{"formula": "reduced-density amorphous InGaZnO4 (ρ = 4.75 g cm⁻³)", "case": "O atom (bonded to 2 In and 2 Zn; 3.61 Å from the defect) at an O vacancy holding two H (charge +2; as one H on metal and a hydroxyl; the missing O was bonded to 2 In, 1 Ga and 1 Zn; nearest metals Zn at 2.0 Å, Ga at 2.1 Å, In at 2.6 Å, In at 2.7 Å and Ga at 3.3 Å)", "xc": "HSE06 on r²SCAN geometries", "remark": "such values missed their lab check; a learned potential made the glass", "oxygen-17 quadrupolar coupling C_Q [MHz]": 2.03}